Calculated properties

formula	case	theory	remark	length of the reacting H–Cl bond in the transition-state structure [Å]	length of the reacting Hf–O bond in the transition-state structure [Å]	length of the reacting O–H bond in the transition-state structure [Å]	length of the reacting Hf–Cl bond in the transition-state structure [Å]
a-HfO2 with a surface OH coverage of 6.7 per nm²	reaction O-H* + HfCl4 → O-HfCl3* + HCl at a full inhibitor layer of trichloro(propyl)silane (bound by Si(nPr)Cl3 + H* → SiC3H7Cl2* + HCl; 2.5 per nm²), less one molecule per cell,, slab cell with a surface area of 1.19 nm²	r2SCAN+rVV10	one patch of a glass that a learned potential made	1.38	2.16	1.48	3.07